Calculated properties

Li3Au (Fm-3m), neutral Au vacancy, 32-atom cell, Au-rich | rSCAN (remark: doubtful: it includes the strain energy of another functional's geometry) | E_f 1.93 eV
Ta2O5 (tantalum oxide) (No. 65), neutral O vacancy (VO) (site 3 of 3), 28-atom cell, Ta-rich | LDA (remark: doubtful: it includes the strain energy of another functional's geometry) | E_f 2.84 eV
InGa3N2As2 (Amm2), neutral N vacancy (next to 4 Ga), 32-atom cell, from the pure elements | PET-OMat-S (machine-learned potential) | E_f 1.06 eV
WGeSi (No. 107), neutral Ge vacancy (VGe), 27-atom cell, from the pure elements | PBEsol | E_f 2.12 eV
InGa2P3 (indium gallium phosphide) (No. 119), neutral O interstitial (O_i), 30-atom cell, from the pure elements | PBEsol | E_f -1.39 eV
CoNi3Si8 (cobalt nickel silicide) (No. 65), neutral Ni vacancy (VNi) (site 2 of 2), 24-atom cell, from the pure elements | r2SCAN | E_f 2.95 eV
In4GaP2Sb3 (No. 8), neutral In antisite on the P site (InP) (next to 1 Ga and 3 In), 30-atom cell, from the pure elements | PBE+D3(BJ) (remark: doubtful: it includes the strain energy of another functional's geometry) | E_f 1.64 eV
Sn3Si5C4Ge4 (P3m1), neutral Ge vacancy (site 4 of 4), 48-atom cell, from the pure elements | LDA (remark: doubtful: it includes the strain energy of another functional's geometry) | E_f -1.24 eV
B6P (No. 166), neutral B antisite on the P site (BP), 28-atom cell, P-rich | SCAN (remark: doubtful: it includes the strain energy of another functional's geometry) | E_f 4.84 eV
Si2GeO6 (No. 5), neutral H interstitial (H_i), 36-atom cell, from the pure elements | PBEsol | E_f 1.74 eV
GeSb2Se4, neutral Se vacancy (VSe) (site 4 of 4) in a sheet, 28-atom cell, from the pure elements | PET-OMat-S (machine-learned potential) (remark: doubtful: it includes the strain energy of another functional's geometry) | E_f 1.34 eV
BaPbNb2O6 (barium lead niobium oxide) (No. 123), neutral O vacancy (VO) (site 2 of 2), 30-atom cell, from the pure elements | r2SCAN | E_f 5.18 eV
GaSb-I, neutral Ga vacancy (VGa), 32-atom cell, Sb-rich | PET-OMat-S (machine-learned potential) | E_f 1.59 eV
Zn4S3Se (Amm2), neutral Zn vacancy (next to 2 S and 2 Se), 48-atom cell, from the pure elements | PBEsol (remark: doubtful: it includes the strain energy of another functional's geometry) | E_f 3.50 eV
GaAlP2 (gallium aluminum phosphide) (No. 156), neutral interstitial P (P_i), 36-atom cell, from the pure elements | rSCAN (remark: doubtful: it includes the strain energy of another functional's geometry) | E_f 3.38 eV
Zn6S3SeTe2 (No. 25), neutral H interstitial (H_i), 24-atom cell, from the pure elements | MACE-MPA-0+D3(BJ) (machine-learned potential) | E_f 1.37 eV